First-principles data

We ran DFT-PBEsol on the band of the O-H stretch of OH bonded to Ta (3 modes per cell) at the reacting site before the step Ta-O-H* + HfCl4 → Ta-O-HfCl3* + HCl (earlier: TaCl5 binds at O-H and loses Cl as HCl, then H2O replaces the grafted group's Cl with OH, releasing HCl (four times)) on α-cristobalite SiO₂(101) surface with 4.9 single silanol groups per nm² (1.6 nm² surface cell) (remark: not checked against measurements; rough, from few k-points) and found that its infrared intensity (per cell, summed over both in-plane directions) is 220 km/mol.
We ran DFT-PBEsol on the band of the rock of CH3 bonded to Si (mixed with the antisymmetric Si-C stretch of CH3 bonded to Si; the 3rd highest in wavenumber of 3 such; 3 modes per cell) at the reacting site after the step O-H* + SiMe3(NMe2) → O-SiMe3* + HNMe2 on Si(100)-(2×1), with one OH and one H on each dimer, and every OH on the same side of the row (1.2 nm² cell) (remark: not checked against measurements; the product may have lower forms) and found that its infrared intensity (per cell, field normal to the surface) is 0.2 km/mol.
We ran r2SCAN+rVV10 on the band of the twist of NH2 bonded to Hf and Si (mixed with the rock of NH2 bonded to Hf and Si; the lower in wavenumber of 2 such; one mode per cell) at the reacting site before the step N-HfCl(NH2)2* + NH3 → N-Hf(NH2)3* + HCl (earlier: HfCl4 binds at N-H and loses Cl as HCl, then NH3 replaces the grafted group's Cl with NH2, releasing HCl (twice)) on (0001) face of beta-Si₃N₄ carrying 6.0 NH₂ sites and 6.0 NH sites per nm² (1.5 nm² surface cell) (remark: not checked against measurements) and found that its infrared intensity (per cell, field normal to the surface) is 0.1 km/mol.
When the band of the antisymmetric Mo-F stretch of F bonded to Mo (3 modes per cell) at the reacting site before the step O-MoF5* + H2O → O-MoF4(OH)* + HF (earlier: MoF6 binds at O-H and loses F as HF) on hydroxylated α-Al₂O₃(0001) surface with 15.3 bridging OH groups per nm² (1.4 nm² surface cell) is calculated with DFT-PBEsol (remark: not checked against measurements; less sure, as it couples to atoms that were held), the infrared intensity (per cell, field normal to the surface) is 3.5 km/mol.
When the band of the symmetric C-H stretch of CH2 bonded to C and O (3 modes per cell) at the reacting site after the step O-H* + Si(OEt)4 → O-Si(OEt)3* + EtOH on a-InGaZnO₄ surface at a coverage of 6.9 OH/nm² (1.2 nm² surface cell) is calculated with rev-vdW-DF2 (remark: not checked against measurements; one small patch, and a learned potential made the glass; the product may have lower forms), the infrared intensity (per cell, field normal to the surface) is 16 km/mol.